HSE06 (partly with r2SCAN force constants) + T-matrix and Boltzmann transport run on GaN, substitutional Sb impurity at the Ga site, 1E20 defects/cc, defect charge +2, free-carrier scattering off (remark: the same calculation in r2SCAN missed its lab check on dopants that give free carriers; the defect's scattering is probably a little low) finished: mean phonon scattering rate at 1 THz due solely to defect-induced IFC changes = 0.0074 ns⁻¹, mean phonon scattering rate at 1.5 THz due solely to defect-induced IFC changes = 0.047 ns⁻¹, mean phonon scattering rate at 2 THz due solely to defect-induced IFC changes = 0.18 ns⁻¹, mean phonon scattering rate at 3 THz due solely to defect-induced IFC changes = 1.2 ns⁻¹, mean phonon scattering rate at 4 THz due solely to defect-induced IFC changes = 6.7 ns⁻¹, mean phonon scattering rate at 6 THz due solely to defect-induced IFC changes = 29 ns⁻¹
optB88-vdW//rev-vdW-DF2 run on the reaction Ru(C2H5)Cp(CO)2* → RuCp(CO)2* + C2H5* on Ru(0001) precovered with 10.1 O per nm², 1.59 nm² cell (remark: the same calculation in rev-vdW-DF2 missed its lab check on clean surfaces' barriers; any barrier to entering the layer is left out) finished: transition-state energy relative to the gas-phase reactant = -0.54 eV
ωB97M-V//ωB97X-D3(BJ) run on gas-phase dissociative electron attachment e⁻ + Cu(OH)(dmap) → Cu(OH)⁻ + dmap, dmap: 1-dimethylamino-2-propoxo (remark: not checked against measurements) finished: thermodynamic threshold (T = 0 K) = 2.37 eV
PBEsol run on Σ5 (210)[001] symmetric tilt grain boundary in CsCl-type IrAl (remark: not checked against measurements) finished: grain boundary energy per unit area = 1.431 J m⁻²
optB88-vdW//r2SCAN+rVV10 run on SiOCH model surface of methylated a-SiO2 (2.8 Si-CH3/nm², 1.4 OH/nm²), reaction [C4H12NSi]* + Ru(PhEt)(Et-chd) → [C4H12NSi]Ru(PhEt)* + Et-chd (Ru(PhEt)(Et-chd) = (1-ethyl-1,4-cyclohexadiene)(ethylbenzene)ruthenium) at a full inhibitor layer of bis(dimethylamino)dimethylsilane (bound by SiMe2(NMe2)2 + H* → SiC4H12N* + C2H7N; 0.7 per nm²), cell footprint 1.45 nm² (remark: not checked against measurements; one patch of a glass that a learned potential made; other bonds change too; the slab may have a lower form) finished: overall reaction energy, separated reactants to separated products = 1.57 eV
r2SCAN-D4//PBE0-D3(BJ) run on gas-phase reaction Al(CH3CH(CH2)CH3)Cl2 → AlCl2 + CH3CH(CH2)CH3 (remark: not checked against measurements) finished: reaction enthalpy at 298 K = 304.9 kJ mol⁻¹
HSE06 on r2SCAN geometries run on amorphous InGaZnO4 of low density (5.24 g/cm³), O atom (bonded to 2 Ga and 1 Zn; 3.14 Å from the defect) at interstitial H (charge +1; as a hydroxyl; nearest metals In at 2.6 Å, In at 2.6 Å, In at 2.9 Å, Ga at 3.1 Å and In at 3.1 Å) (remark: such values missed their lab check; a learned potential made the glass; the sign means little, as η is near 1) finished: oxygen-17 quadrupolar coupling C_Q = -4.44 MHz
r2SCAN-D4/SMD//B3LYP-D4 run on F⁻ attack on Si(OH)3-CH2SiH3 (a cluster representing SiC or SiCO) with Si–C cleavage in water, extra explicit waters: 6, etchant: 1 M, mechanism: associative (remark: this method missed its lab check) finished: complexation free energy at 25 °C (reactant complex minus separated reactants) = -10.8 kJ mol⁻¹, relative Gibbs energy of TS1 (Si-F formation, 25 °C, separated reactants taken as zero) = 42.3 kJ mol⁻¹, relative Gibbs energy of the intermediate adduct (25 °C, separated reactants taken as zero) = 29.1 kJ mol⁻¹, Gibbs energy at 25 °C of the second transition state, where the Si–C bond is cleaved and hydrogen is transferred, referenced to infinitely separated reactants = 121.9 kJ mol⁻¹, ΔG(separated reactants → product complex) at 25 °C = -75.9 kJ mol⁻¹
PBEsol on rescaled r2SCAN geometries run on TaAs [I41md, #109], suspended (001)-oriented film, 0.59 nm in thickness,, 4 atomic layers thick, inequivalent surfaces, Ta termination on top, T = 300 K, current ∥ the more conductive in-plane ⟨100⟩ axis (remark: not checked against measurements) finished: width-normalised ballistic conductance for a chemical potential shift of -0.2 eV = 6.49 G₀/nm, width-normalised ballistic conductance for a chemical potential shift of -0.1 eV = 5.77 G₀/nm, width-normalised ballistic conductance for a chemical potential shift of +0.1 eV = 4.90 G₀/nm, width-normalised ballistic conductance for a chemical potential shift of +0.2 eV = 5.98 G₀/nm
PBEsol run on Mg-Ta co-doped h-BN-like AlN (16.7% Mg, 8.33% Ta of cation sites), constrained to be planar, epitaxially strained to the (0001) plane of the wurtzite phase at +3% biaxial strain, single Al36Mg8Ta4N48 SQS (remark: not checked against measurements) finished: lattice parameter a = 3.284 Å, c-axis lattice parameter = 4.297 Å
harmonic transition-state theory on rev-vdW-DF2 run on reaction Mo((CH3)3CN)2(N(CH3)2)2* → Mo((CH3)3CN)2(CH3NCH2)(N(CH3)2)* + H* on Mo(110) precovered with 9.1 H per nm², 1.75 nm² of surface per periodic cell (remark: this method missed its lab check on clean surfaces' barriers; may be too fast, as any rise to the separated fragments isn't counted) finished: log10 of the rate constant of the forward reaction in s⁻¹ at 200 °C = 10.1, log10 of the rate constant of the forward reaction in s⁻¹ at 300 °C = 10.7, log10 of the rate constant of the forward reaction in s⁻¹ at 400 °C = 11.0, common logarithm of the reaction probability per surface collision from the gas phase at 300 °C, layer blocking not included = 0.0
PBEsol run on PtAl2 [Fm-3m, #225], cubic fluorite phase, [111] tensile loading, zero lateral and shear stresses finished: tensile stress (true) at 1% extension = 1.27 GPa, tensile stress (true) at 2.5% extension = 2.99 GPa, tensile stress (true) at 5% extension = 5.80 GPa, tensile stress (true) at 7.5% extension = 8.31 GPa, tensile stress (true) at 10% extension = 10.3 GPa, tensile stress (true) at 12.5% extension = 11.8 GPa
ωB97M-V//ωB97X-D3(BJ) run on gaseous PdO(OH)⁻, triplet, anion of: hydroxooxopalladium (remark: the singlet is spin-contaminated, so the true gap is probably about twice this) finished: singlet energy relative to the triplet (without ZPE) = 0.35 eV
r2SCAN run on F at the Σ9 (221)[1-10] symmetric tilt grain boundary in fcc Cu, substituting for Cu, 2.61 solute atoms per nm² finished: minimum F-Cu distance = 2.01 Å, fluorine solute charge by Bader partitioning = -0.76 e, normal expansion relative to the clean grain boundary = 0.00 Å
ωB97M-V/SMD//B3LYP-D4 with 12 explicit outer waters run on [BaCl(H2O)7]+ in aqueous media, spin singlet, dodecahedral coordination (remark: a structure keeps a stray imaginary mode) finished: summed IAO partial charge of the outer waters = 0.30 e
optB88-vdW//rev-vdW-DF2 run on splitting of chemisorbed MoI4 into adsorbed MoI3 and an iodine adatom on Si-terminated Mo3Si(110) (remark: this method puts whole depositions too far uphill) finished: ΔE_rxn (species adsorbed separately) = -0.81 eV
r2SCAN+rVV10 run on trimethylgallium (TMG) on pristine Cu2O(111), not dissociated, surface concentration 0.81E14 cm-2 (remark: partly dissociated, with a bond stretched by over 18%; at best metastable, as a reacted form is lower in r2SCAN+rVV10) finished: length of the shortest adsorbate-to-surface Ga-Cu bond = 2.59 Å, length of the shortest adsorbate-to-surface Ga-O bond = 2.04 Å, length of the shortest adsorbate-to-surface C-Cu bond = 1.93 Å, largest Ga-C bond length change, adsorbed minus free molecule = 0.408 Å
r2SCAN+rVV10//PBE0-D3(BJ) run on gas-phase reaction Rh(cod)Cp → Rh(cyclo[CH2CH2CHCHCH2CHCHCH]) + CpH, cod: 1,5-cyclooctadiene (remark: not checked against measurements; a ground state's spin is unsure) finished: reaction enthalpy at 298 K = 388.7 kJ mol⁻¹
ωB97X-D3(BJ) run on gaseous Ru(CO)5⁺, doublet, cation of: pentacarbonylruthenium finished: vibrational zero-point energy = 1.137 eV
r2SCAN+rVV10 run on H2S on a Ge(100)-(2×1) slab whose dimer atoms each carry one H, not dissociated, surface concentration 0.78E14 cm-2 (remark: not checked against measurements) finished: adsorption energy (negative if bound) = -0.22 eV
r2SCAN run on In-Zn-O in the amorphous phase (In:Zn at. ratio 5:1), O atom (bonded to 2 In and 1 Zn; to 3 In and 1 Zn without the defect; 2.20 Å from the defect) at interstitial H (charge -1; as a hydroxyl; nearest metals Zn at 2.4 Å, Zn at 2.5 Å, In at 2.7 Å, In at 2.7 Å and In at 3.5 Å) (remark: such values missed their lab check; a learned potential made the glass; it may ionize in a larger cell; metals trap two of the electrons, and in HSE06 such forms are almost never as stable as charge +1; includes a lasting rearrangement of the glass) finished: oxygen-17 quadrupolar coupling C_Q = -3.79 MHz, EFG asymmetry parameter η = 0.78
rev-vdW-DF2 run on TiNI adsorbed on N/Ti-terminated TiN(100) (remark: this method missed its lab check) finished: ΔE_form (ref. Ti(s), HI(g), NH3(g), H2(g)) = -1.75 eV
HSE06 at r2SCAN's lattice run on α-Al2O3 [R-3c, #167], interstitial H paired with a substitutional C impurity at the O site, charge +1, C1 symmetry, local vibrational mode: the 2nd highest of 3, a bend or wag of H across its bond to C finished: wave number within the harmonic approximation = 1263 cm-1
r2SCAN on HSE06 geometries run on β-Si3N4 [P63/m, #176], Si self-interstitial, charge -1, spin 1/2, about Cs symmetry, nucleus: Si with 1 N at 2.08 Å and 1 Si at 2.28 Å, part of the defect and with the most spin finished: ∫(ρ↑ − ρ↓) dV over the atom's Voronoi cell = 0.650 electrons
r2SCAN+rVV10 run on unsupported 8-cation-layer (011) slab cleaved from ferroelectric o-ZrO2 (Pca21), polar c axis, 1 O replaced by NH per 38 Å² cell on each surface, faces labeled by the as-cut polarization (remark: not checked against measurements; the film left that phase as it relaxed, and what it became depends on the search) finished: half the slab's total excess 2D stress along the 5.27 Å lattice vector (tensile positive) = -4.34 N/m, surface excess stress per side of the slab, at right angles to the 5.27 Å cell axis (negative if compressive) = 8.69 N/m, absolute in-plane excess shear stress per surface parallel to the 5.27 Å cell edge = 0.02 N/m
r2SCAN+rVV10 run on rock-salt BaO, stress-free, space group Fm-3m, pseudocubic axes a ≤ b ≤ c (remark: this method missed its lab check; the soft mode is very sensitive to the pseudopotentials) finished: frequency of the soft mode polarized along a = 113 cm-1, frequency of the soft mode polarized along b = 113 cm-1, soft-mode wavenumber along c = 113 cm-1, proportion of the ionic dielectric response along a arising from the soft phonon = 1, relative weight of the soft mode in the phonon part of the permittivity (E ∥ b) = 1, fraction of the c-axis ionic permittivity due to the soft mode = 1
r2SCAN on r2SCAN+rVV10 geometries run on amorphous-phase Zn2SiO4, reaction Si-O + H2O → Si-OH + H-O of one molecule with one Si-O bond, attack at Si with 4 O nearest neighbors, breaking a typical 1.62 Å bond to O, which has 1 Si and 2 Zn neighbors and bond angles of 120° and 141° with that bond (remark: the same calculation in r2SCAN+rVV10 missed its lab check on reaction energies; a learned potential made the glass; other bonds change too; the search is unsure in glasses with a metal; the attacked bond doesn't fully break) finished: reaction energy relative to the gas-phase molecule and the pristine glass (negative = exothermic) = 0.54 eV
r2SCAN run on amorphous phase of In-Ga-Zn-O with 1:2:1 cation stoichiometry, In atom (bonded to 5 O; to 6 O without the defect; 3.94 Å from the defect) at an O vacancy holding one H (charge -1; as H on metal; the missing O was bonded to 1 In, 2 Ga and 1 Zn; nearest metals Zn at 1.8 Å, In at 2.2 Å, Ga at 2.4 Å, Ga at 3.1 Å and Zn at 3.4 Å) (remark: not checked against measurements; a learned potential made the glass; it may ionize in a larger cell; metals trap two of the electrons, and in HSE06 such forms are almost never as stable as charge +1; without the cell's charged background, about 0.2 eV higher per unit of positive charge; with the core hole its sign may differ) finished: initial-state In 1s core-level shift (CLS) from the mean In binding energy in the defect-free film = 0.18 eV, ΔE_B(In 1s, initial state) with respect to the same site in the defect-free cell = 0.28 eV
HSE06 on r2SCAN+rVV10 geometries run on polar orthorhombic (Pca21) HfO2 with Sr on 9.38% of the cation sites and compensating vacancies on 4.69% of the O sites, stress-free, one quasi-random Hf29Sr3O61 cell, uniform polarization reversal through the tetragonal structure (remark: not checked against measurements; the polar phase is strongly distorted; the tetragonal structure is distorted; the reversed state isn't stable) finished: barrier to reach the tetragonal phase = 0.4 meV per formula unit
CCSD(T)//ωB97X-D3(BJ) run on the gas-phase dissociation SnEt3 → SnEt2 + C2H5 (remark: not checked against measurements) finished: D_0 = 1.54 eV
r2SCAN+rVV10 on r2SCAN geometries run on amorphous Al2O3 with one added Mo atom, defect charge 0, energetically preferred site of each cell, arithmetic mean over cells (remark: not checked against measurements; a learned potential made the glass) finished: incorporation energy with respect to bulk Mo = 4.64 eV, dissolution energy with respect to a free Mo atom = -1.35 eV
r2SCAN run on L12 TaIr3 [Pm-3m, #221] (remark: not checked against measurements) finished: fraction of the total Fermi surface area in closed hole pockets = 51 %, closed electron pocket share of the Fermi surface area = 49 %